DFT results

Formula	Symmetry	Case	Functional	Remark	Result
Pt2NiAg2Cu7	Pmm2, orthorhombic	-1% biaxial strain in the (001) plane	RPBE	-	DOS within ~0.4 eV of E_F 0.450 states/eV per atom
Hf2Ta3WC6	Cm, monoclinic	+1% biaxial strain in the (001) plane	PBEsol	-	DOS within ~0.4 eV of E_F 0.314 states/eV per atom
Ag5InAsO6	P312, trigonal	-	LAK	-	DOS within ~0.4 eV of E_F 0.133 states/eV per atom
ZrP2	Pnma	+2% uniaxial strain along [010]	RPBE	-	DOS within ~0.4 eV of E_F 0.174 states/eV per atom
MnFe2Pt4Pd5	Pmmm, orthorhombic	-	PBEsol	-	DOS within ~0.4 eV of E_F 0.929 states/eV per atom; spin polarization near the Fermi level -23.85 %; largest local magnetic moment (spin contribution) 3.758 μ_B
ordered Ni2Si0.25Ge0.75	P-6m2, hexagonal	at 4 GPa	PBE	-	DOS within ~0.4 eV of E_F 0.548 states/eV per atom
NbReS2Te2	Pmn21, orthorhombic	-	LAK	-	DOS within ~0.4 eV of E_F 0.273 states/eV per atom
NbSeS	P-3m1	-	revTPSS	-	DOS within ~0.4 eV of E_F 0.712 states/eV per atom
In2GaAlO4	P-31m	-1.5% biaxial strain in the (0001) plane	PBE	doubtful	DOS within ~0.4 eV of E_F 0.037 states/eV per atom
TaW3S8	Pmm2, orthorhombic	-	PBE+D3(BJ)	-	DOS within ~0.4 eV of E_F 0.218 states/eV per atom
Mn2CoNi	Pmmm, orthorhombic	-1% biaxial strain in the (001) plane	PBEsol	-	DOS within ~0.4 eV of E_F 1.254 states/eV per atom; largest local magnetic moment (spin contribution) 1.991 μ_B; ΔE vs. the undeformed cell 3.288 meV/atom; mean biaxial stress (tension positive) -4.969 GPa
Eu4Ag3InAs4	P-6m2, hexagonal	at 1 GPa	RPBE	doubtful	DOS within ~0.4 eV of E_F 0.289 states/eV per atom; spin polarization near the Fermi level 22.85 %
LiHgSi12	P6/mmm, hexagonal	-	r2SCAN	-	DOS within ~0.4 eV of E_F 0.209 states/eV per atom
CuGe2Zn3O6	P4mm	at 1.5 GPa	LDA	doubtful	DOS within ~0.4 eV of E_F 0.161 states/eV per atom
NbSn2	Fddd, orthorhombic	on the lattice of VSn2	PBEsol	-	DOS within ~0.4 eV of E_F 0.496 states/eV per atom
W2Re2S7Se	Pm	-	PBE	-	DOS within ~0.4 eV of E_F 0.393 states/eV per atom